First-principles data

r2SCAN meta-GGA run on YVPd₆ (space group P4/mmm) finished: magnetization M = 0.00 Bohr magnetons per atom
r2SCAN meta-GGA run on Ca2MnTcN4 (space group Pmmn) finished: magnetization M = 0.00 Bohr magnetons per atom
r2SCAN meta-GGA run on VCr₆Mn₂ (space group C2/m) finished: magnetization M = 0.00 Bohr magnetons per atom
r2SCAN+U run on CaMn₂O₆ (space group C2/m) finished: magnetization M = 0.00 Bohr magnetons per atom
r2SCAN+U run on LiScVF₆ (space group P4₂nm) finished: magnetization M = 0.33 Bohr magnetons per atom
r2SCAN+U run on Na₂BaMnF₆ (space group R3) finished: magnetization M = 0.50 Bohr magnetons per atom
r2SCAN+rVV10 run on RbLiPu2Se4 (space group Cmcm) finished: magnetization M = 0.00 Bohr magnetons per atom
r2SCAN meta-GGA run on Y₃Rh (space group Pnma) finished: magnetization M = 0.14 Bohr magnetons per atom
r2SCAN+U run on YU2O6 (space group Imm2) finished: magnetization M = 0.00 Bohr magnetons per atom
r2SCAN meta-GGA run on NiRh4Si2 (space group R-3m) finished: magnetization M = 0.20 Bohr magnetons per atom
r2SCAN+U run on CeCr(BO3)2 (space group R-3) finished: magnetization M = 0.40 Bohr magnetons per atom
r2SCAN meta-GGA run on Sc₁₁Co₄Ga₉ (space group Cmmm) finished: magnetization M = 0.00 Bohr magnetons per atom